GdYAgIn (F-43m)
functional: r2SCAN meta-GGA
ΔE_f: -0.46 eV atom⁻¹

Sc3Ag2In3 (P-62m)
functional: r2SCAN meta-GGA
ΔE_f: -0.41 eV atom⁻¹

CuIn₄ intermetallic (P4/mmm)
functional: r2SCAN meta-GGA
ΔE_f: -0.02 eV atom⁻¹

CsNpSbO₆ (Imma)
functional: r²SCAN+U
ΔE_f: -2.36 eV atom⁻¹

thallium strontium plutonium chloride Tl₂SrPuCl₈ (P2/m)
functional: r²SCAN+rVV10
ΔE_f: -2.00 eV atom⁻¹

barium magnesium germanide BaMg₃Ge₂ (C2/m)
functional: r2SCAN meta-GGA
ΔE_f: -0.46 eV atom⁻¹

Y₄IrCu₃ intermetallic (Pmm2)
functional: r2SCAN meta-GGA
ΔE_f: -0.43 eV atom⁻¹

calcium lanthanum gold antimonide CaLaAu₂Sb₂ (P6₃/mmc)
functional: r²SCAN+rVV10
ΔE_f: -0.99 eV atom⁻¹

Sr3NiAg (C2/m)
functional: r2SCAN meta-GGA
ΔE_f: -0.09 eV atom⁻¹

Nd3Ru2Ge2 (Pbcm)
functional: r2SCAN meta-GGA
ΔE_f: -0.67 eV atom⁻¹

ordered Mg₁.₅Zn₀.₅Pd (P4/mmm)
functional: r2SCAN meta-GGA
ΔE_f: -0.52 eV atom⁻¹

CsTmSnCl6 (P312)
functional: r²SCAN+rVV10
ΔE_f: -2.13 eV atom⁻¹